Simulation summary

formula, space group, system, method, remark, result
homogeneous gas reaction in which RhF₆ and Zn(C₂H₅)₂ swap ligands to yield Rh(C₂H₅)F₅ and Zn(C₂H₅)F, -, -, ωB97M-V//ωB97X-D3(BJ), -, Eckart tunnelling correction κ for the highest-energy TS at 100 °C 1; Eckart tunnelling correction κ for the highest-energy TS at 200 °C 1; Eckart tunnelling correction κ for the highest-energy TS at 300 °C 1; Eckart tunnelling correction κ for the highest-energy TS at 400 °C 1
aqueous [Co(C2H2N3)(C2H3N3)(H2O)4]⁺, -, "octahedral, quartet, ligand bound by 2 ring N, protonated at ring N; ligand, in any protonation state: 1,2,4-triazole", ωB97M-V/SMD//B3LYP-D4 with no outer waters, -, lowest Wiberg bond order from Co to the ligand's ring N 0.21; highest Wiberg bond order from Co to the ligand's ring N 0.24; Co–Ow Wiberg bond index (min) 0.14; maximum Co–OH₂ Wiberg bond index 0.15
non-crystalline In–Ga–Zn oxide with [In]:[Ga]:[Zn] = 2:3:1, -, "Ga atom (bonded to 5 O; 3.63 Å from the defect) at interstitial H (charge -1; as a hydroxyl; nearest metals Ga at 2.4 Å, Zn at 2.6 Å, In at 2.8 Å, Ga at 3.0 Å and Ga at 3.1 Å)", LAK on r2SCAN geometries, "such values missed their lab check; a learned potential made the glass; metals trap two of the electrons, and in HSE06 such forms are almost never as stable as charge +1; includes a lasting rearrangement of the glass; the sign means little, as η is near 1", ⁷¹Ga C_Q -25.2 MHz
wurtzite aluminium nitride, -, "B_Al–Y_Al, charge 0, atom: N with 1 B at 1.47 Å, 2 Al at 1.89 Å and 1 Y at 2.21 Å, 1.5 Å from the defect", r2SCAN ΔSCF, such values missed their lab check, "N 1s core-level binding energy shift from the defect-free crystal 0.07 eV; initial-state component of the nitrogen 1s XPS chemical shift, referenced to the defect-free host 0.07 eV; core-hole screening component of the nitrogen 1s XPS chemical shift vs. the defect-free crystal 0.00 eV"
insertion reaction MoOCl₃ + SiF₂ → MoO(SiClF₂)Cl₂ in the gas phase, -, -, PW6B95-D3(BJ)//ωB97X-D3(BJ), the same calculation in ωB97M-V missed its lab check on activation energies, "ΔH≠ at T = 298 K, doublet spin surface, step 2 of 2, relative to separated reactants -112.9 kJ mol⁻¹"
hexagonal hafnium diboride (HfB₂), P6/mmm, "point defect Rh_B, Δμi ≤ 0 and vacancy E_f ≥ 0 as the only bounds on the rich limits, no limits from other compounds", RPBE on r2SCAN geometries, not checked against measurements; may not be converged with the cell's size, "Rh impurity formation energy in the Hf-rich limit, referenced to bulk Rh 2.73 eV; Rh impurity formation energy in the B-rich limit, referenced to bulk Rh 4.20 eV"
Y-substituted polar orthorhombic HfO₂ with Y on 6.25% of cation sites and 1.56% of the O sites vacant to compensate it, -, "(111) film, -3% biaxial strain, Hf₃₀Y₂O₆₃ SQS cell, homogeneous polarization switching via Pbcm with O crossing the cation planes", r2SCAN+rVV10, this method missed its lab check; real films switch at far lower fields, "intrinsic coercive field from max. dE/dP along the path, forward switching 15.5 MV/cm; intrinsic switching field from the maximum slope of the energy path, backward 15.1 MV/cm"
monoclinic ZrO2, P21/c, "Se on O's site, charge +3, spin 1/2, on the O site with 3 Zr at a mean 2.09 Å, about C1 symmetry, nucleus: Se with 2 O at 1.90 to 2.04 Å and 4 Zr at 2.58 to 3.03 Å, part of the defect and with the most spin", DFT-HSE06, this charge is never the stable one, N↑ − N↓ in the atom's Voronoi cell 0.482 electrons; s-projected spin magnetization within the atom's PAW sphere 0.033 electrons; spin-up minus spin-down p occupation in the atom's PAW sphere 0.311 electrons; d-projected spin magnetization within the atom's PAW sphere 0.011 electrons
H₃PO₄-mediated Si–N bond cleavage in the Si(OH)₃-NHSiH₃ cluster model of SiN_x in water, -, "explicit solvation by 6 further H2O, 1 mol dm⁻³ etchant, by an associative mechanism", ωB97M-V/C-PCM//B3LYP-D4, this method missed its lab check; ωB97M-V's Si-N barriers are far below those from measured etch rates, "overall free-energy barrier ΔG‡ (25 °C, largest climb from the reactants or any earlier minimum) 41.5 kJ mol⁻¹; base-10 logarithm of the per-bond Eyring rate in s⁻¹ at 25 °C and an etchant concentration of 1 mol L⁻¹ 5.5"
clean Ru(0001), -, "band of the symmetric Ru-C stretch of CH bonded to two C and Ru (2 modes per cell) at the reacting site after the step RuCp2 → Ru(C5H5)* + C5H5*, A_cell = 1.0 nm²", r2SCAN+rVV10, such values missed their lab check in r2SCAN+rVV10; the product may have lower forms, ω_harm (lowest mode of the band) 301 cm-1; harmonic frequency ω of the band's highest-frequency mode 309 cm-1
Ta2N, P-31m, "C migration by the interstitial mechanism, at rest C takes a site of N and pushes that atom out, at the highest saddle for diffusion in three dimensions, C next to 4 Ta, host N displaced off the lattice sites", DFT-r2SCAN, -, net Bader charge of carbon -1.63 e; Bader atomic volume of carbon 11.1 Å^3
splitting of the germanium model compound Ge(GeH₃)(OH)₂-GeH₃ at the Ge-Ge bond by the HF₂⁻ anion in water, -, "explicit solvation by 4 further H2O, 1 mol dm⁻³ etchant, by an associative mechanism", ωB97M-V/SMD//B3LYP-D4, this method missed its lab check; ωB97M-V's barriers for Ge and SiGe are far above those from measured etch rates, "gas-phase electronic contribution to the activation free energy at 25 °C -16.0 kJ mol⁻¹; continuum solvation contribution to the Gibbs energy of activation at 25 °C 74.7 kJ mol⁻¹; zero-point correction to the Gibbs free energy barrier at 25 °C 0.3 kJ mol⁻¹; thermal enthalpy correction to ΔG‡ (excluding ZPE) at 25 °C -4.1 kJ mol⁻¹; entropic component of the activation free energy (−TΔS, 25 °C) 63.3 kJ mol⁻¹"
a free-standing (101) film of 6 cation layers cut from anatase (I41/amd) TiO2, -, "2×1 cell, bare, doped with 1 Si for Ti per 39 Å² cell, dopants in the outermost cation layer", PBEsol on r2SCAN+rVV10 geometries, the same calculation in r2SCAN+rVV10 missed its lab check, E_seg(Si) relative to a mid-film site (negative means segregation is preferred) 0.137 eV per Si
"aqueous-phase HO₂⁻ oxidation of the Si-H bond, with SiH(NH₂)₂-H as a cluster model of hydrogen-rich nitride or polysilazane", -, "alternative path (not the lowest found) via multi-step oxidation, 3 extra explicit waters, 1 M etchant", ωB97M-V/C-PCM//B3LYP-D4, "this method missed its lab check; probably too high, as this functional overestimates saddles with a long O-O bond", "overall free-energy barrier ΔG‡ (25 °C, largest climb from the reactants or any earlier minimum) 58.3 kJ mol⁻¹"
the reaction SiF2N(CH3)2* → SiFN(CH3)2* + F* on Si/Ti-terminated C54-TiSi2(131) (axes a < b < c), -, -, rev-vdW-DF2, this method missed its lab check, activation barrier relative to the adsorbed reactant 0.07 eV
a shorted capacitor of polar (Pca21) Hf0.5Zr0.5O2 (001) between Mo(110) electrodes, -, "8 cation planes thick, ordered alloy, bcc Mo strained to fit the film, abrupt single-domain model, polarization counted from cubic fluorite, with 1/2 O added for each outermost cation at its top interface", LDA on r2SCAN+rVV10 geometries, "not checked against measurements; such voltages were far off in lab checks, mostly with the wrong sign", built-in potential at zero displacement field (top minus bottom electron barrier) -0.06 V